Calculated properties

According to r2SCAN, a free-standing 0.62 nm diameter [100] nanowire of Al3Hf in I4/mmm (D022 structure, 7 atoms per repeat, as Al5Hf2, 300 K, current along the wire) (remark: not checked against measurements; magnetic here, unlike the bulk, perhaps spuriously; another spin state competes) has a ballistic conductance Gb with EF shifted by -0.2 eV of 1.37 G₀, a ballistic conductance Gb with EF shifted by -0.1 eV of 1.76 G₀, a ballistic conductance Gb with EF shifted by +0.1 eV of 2.17 G₀ and a ballistic conductance Gb with EF shifted by +0.2 eV of 4.50 G₀.
According to r2SCAN, an unsupported nanowire of diameter 0.77 nm with its axis along [110], made of Al3Os2 in I4/mmm, no. 139 (longitudinal transport at 300 K, one 15-atom Al9Os6 unit per period) (remark: not checked against measurements; magnetic here, unlike the bulk, perhaps spuriously; another spin state competes) has a ballistic conductance Gb with EF shifted by -0.2 eV of 5.69 G₀, a ballistic conductance Gb with EF shifted by -0.1 eV of 5.44 G₀, a ballistic conductance Gb with EF shifted by +0.1 eV of 4.84 G₀ and a ballistic conductance Gb with EF shifted by +0.2 eV of 3.79 G₀.
According to PBEsol on rescaled r2SCAN geometries, an unsupported nanowire of diameter 0.46 nm with its axis along [110], made of ScAl2 in Fd-3m, no. 227 (longitudinal transport at 300 K, one 5-atom Al3Sc2 unit per period) (remark: not checked against measurements) has a G_ball of 1.36 G₀, a specific ballistic conductance Gb/A of 0.633 ×10¹⁵ S/m², an area-normalized ballistic conductance relative to bulk of 1.16, a σ/σ_bulk (same constant τ) of 0.923 and a percentage of ballistic conductance carried by majority-spin electrons of 32 %.
At the r2SCAN level, an unsupported nanowire of diameter 1.01 nm with its axis along [100], made of AlTi in P4/mmm, no. 123 (4-atom-cell indexing, 20-atom period of composition Al10Ti10, T = 300 K, transport along the wire axis) (remark: not checked against measurements; magnetic here, unlike the bulk, perhaps spuriously) shows a G_ball of 1.86 G₀, a specific ballistic conductance Gb/A of 0.178 ×10¹⁵ S/m², an area-normalized ballistic conductance relative to bulk of 0.209, a σ/σ_bulk (same constant τ) of 0.0770 and a percentage of ballistic conductance carried by majority-spin electrons of 64 %.
According to PBEsol + non-self-consistent spin-orbit coupling on rescaled r2SCAN geometries, an unsupported nanowire of diameter 0.83 nm with its axis along [100], made of ZrSi2 in Cmcm, no. 63 (longitudinal transport at 300 K, one 12-atom Zr4Si8 unit per period) (remark: not checked against measurements; partly reconstructed from the ideal cut) has a ballistic conductance Gb with EF shifted by -0.2 eV of 1.85 G₀, a ballistic conductance Gb with EF shifted by -0.1 eV of 2.06 G₀, a ballistic conductance Gb with EF shifted by +0.1 eV of 2.30 G₀ and a ballistic conductance Gb with EF shifted by +0.2 eV of 3.06 G₀.
According to RPBE on rescaled r2SCAN geometries, an unsupported nanowire of diameter 0.76 nm with its axis along [110], made of Al2Pt in Fm-3m, no. 225 (longitudinal transport at 300 K, one 11-atom Al7Pt4 unit per period) (remark: not checked against measurements; very sensitive to the Fermi level; run without spin, though it may be magnetic) has a G_ball of 3.72 G₀, a specific ballistic conductance Gb/A of 0.623 ×10¹⁵ S/m², an area-normalized ballistic conductance relative to bulk of 0.720 and a σ/σ_bulk (same constant τ) of 0.340.
At the RPBE on rescaled r2SCAN geometries level, an unsupported nanowire of diameter 0.93 nm with its axis along [100], made of Mo2N in I41/amd, no. 141 (longitudinal transport at 300 K, one 24-atom Mo16N8 unit per period) (remark: not checked against measurements) shows a G_ball of 5.38 G₀, a specific ballistic conductance Gb/A of 0.609 ×10¹⁵ S/m², an area-normalized ballistic conductance relative to bulk of 0.660 and a σ/σ_bulk (same constant τ) of 0.536.
At the PBEsol + non-self-consistent spin-orbit coupling on rescaled r2SCAN geometries level, an unsupported nanowire of diameter 0.83 nm with its axis along [2-1-10], made of TaSi2 in P6222, no. 180 (longitudinal transport at 300 K, one 18-atom Ta6Si12 unit per period) (remark: not checked against measurements; partly reconstructed from the ideal cut; very sensitive to the Fermi level) shows a ballistic conductance Gb with EF shifted by -0.2 eV of 3.77 G₀, a ballistic conductance Gb with EF shifted by -0.1 eV of 4.36 G₀, a ballistic conductance Gb with EF shifted by +0.1 eV of 2.26 G₀ and a ballistic conductance Gb with EF shifted by +0.2 eV of 2.67 G₀.
According to PBEsol on rescaled r2SCAN geometries, an unsupported nanowire of diameter 0.59 nm with its axis along [110], made of TaN in Fm-3m, no. 225 (longitudinal transport at 300 K, one 8-atom Ta4N4 unit per period) (remark: not checked against measurements) has a ballistic conductance Gb with EF shifted by -0.2 eV of 3.88 G₀, a ballistic conductance Gb with EF shifted by -0.1 eV of 2.63 G₀, a ballistic conductance Gb with EF shifted by +0.1 eV of 2.00 G₀ and a ballistic conductance Gb with EF shifted by +0.2 eV of 2.01 G₀.
At the r2SCAN level, an unsupported nanowire of diameter 0.99 nm with its axis along [010], made of PdSi in Pnma, no. 62 (longitudinal transport at 300 K, one 18-atom Pd9Si9 unit per period) (remark: not checked against measurements) shows a ballistic conductance Gb with EF shifted by -0.2 eV of 5.78 G₀, a ballistic conductance Gb with EF shifted by -0.1 eV of 5.18 G₀, a ballistic conductance Gb with EF shifted by +0.1 eV of 3.26 G₀ and a ballistic conductance Gb with EF shifted by +0.2 eV of 4.90 G₀.
At the RPBE on rescaled r2SCAN geometries level, a free-standing 0.56 nm diameter [111] nanowire of OsSi in Pm-3m (10 atoms per repeat, as Os5Si5, 300 K, current along the wire) (remark: not checked against measurements; partly reconstructed from the ideal cut; its moments gain little, and may vanish with more k-points) shows a G_ball of 2.08 G₀, a specific ballistic conductance Gb/A of 0.634 ×10¹⁵ S/m², an area-normalized ballistic conductance relative to bulk of 1.28, a σ/σ_bulk (same constant τ) of 0.343 and a percentage of ballistic conductance carried by majority-spin electrons of 42 %.
According to PBEsol on rescaled r2SCAN geometries, an unsupported nanowire of diameter 0.55 nm with its axis along [110], made of W2N in I41/amd, no. 141 (longitudinal transport at 300 K, one 12-atom W8N4 unit per period) (remark: not checked against measurements; partly reconstructed from the ideal cut; functionals differ widely on its moments; its moments gain little, and may vanish with more k-points; very sensitive to the Fermi level) has a ballistic conductance Gb with EF shifted by -0.2 eV of 0.797 G₀, a ballistic conductance Gb with EF shifted by -0.1 eV of 0.879 G₀, a ballistic conductance Gb with EF shifted by +0.1 eV of 1.24 G₀ and a ballistic conductance Gb with EF shifted by +0.2 eV of 0.713 G₀.
At the r2SCAN on rescaled PBEsol geometries level, an unsupported nanowire of diameter 1 nm with its axis along [100], made of Ni in Fm-3m, no. 225 (26 atoms per unit cell, T = 300 K, transport along the wire axis) (remark: not checked against measurements; a lower magnetic state may have been missed) shows a ballistic conductance Gb with EF shifted by -0.2 eV of 12.3 G₀, a ballistic conductance Gb with EF shifted by -0.1 eV of 10.7 G₀, a ballistic conductance Gb with EF shifted by +0.1 eV of 10.9 G₀ and a ballistic conductance Gb with EF shifted by +0.2 eV of 11.2 G₀.
According to r2SCAN, an unsupported nanowire of diameter 0.83 nm with its axis along [100], made of AlNb3 in Pm-3n, no. 223 (longitudinal transport at 300 K, one 16-atom Al4Nb12 unit per period) (remark: not checked against measurements; magnetic here, unlike the bulk, perhaps spuriously; another spin state competes; another spin state is nearly tied, and may conduct very differently; very sensitive to the Fermi level) has a ballistic conductance Gb with EF shifted by -0.2 eV of 4.39 G₀, a ballistic conductance Gb with EF shifted by -0.1 eV of 3.52 G₀, a ballistic conductance Gb with EF shifted by +0.1 eV of 3.18 G₀ and a ballistic conductance Gb with EF shifted by +0.2 eV of 5.17 G₀.
According to PBEsol on rescaled r2SCAN geometries, an unsupported nanowire of diameter 0.58 nm with its axis along [10-10], made of NbSi2 in P6222, no. 180 (longitudinal transport at 300 K, one 15-atom Nb5Si10 unit per period) (remark: not checked against measurements; partly reconstructed from the ideal cut) has a ballistic conductance Gb with EF shifted by -0.2 eV of 0.141 G₀, a ballistic conductance Gb with EF shifted by -0.1 eV of 0.881 G₀, a ballistic conductance Gb with EF shifted by +0.1 eV of 0.852 G₀ and a ballistic conductance Gb with EF shifted by +0.2 eV of 1.09 G₀.
At the PBEsol + non-self-consistent spin-orbit coupling on rescaled r2SCAN geometries level, an unsupported nanowire of diameter 0.46 nm with its axis along [110], made of Pt2Si in I4/mmm, no. 139 (longitudinal transport at 300 K, one 6-atom Pt4Si2 unit per period) (remark: not checked against measurements; partly reconstructed from the ideal cut) shows a ballistic conductance Gb with EF shifted by -0.2 eV of 1.19 G₀, a ballistic conductance Gb with EF shifted by -0.1 eV of 1.91 G₀, a ballistic conductance Gb with EF shifted by +0.1 eV of 2.19 G₀ and a ballistic conductance Gb with EF shifted by +0.2 eV of 2.93 G₀.